We ran HSE12s on WRu3CoSi5 (P4mm) (+1.2% biaxial strain in the (001) plane) and found that its density of states within about 0.2 eV of the Fermi energy is 0.395 states/eV per atom, its elastic strain energy is 5.952 meV atom⁻¹ and its direction-averaged in-plane stress σip (positive for tension) is 6.271 GPa. We ran LAK on tetragonal ordered W1.5Mo1.5Pt (P-4m2, No. 115) and found that its density of states within about 0.2 eV of the Fermi energy is 0.693 states/eV per atom.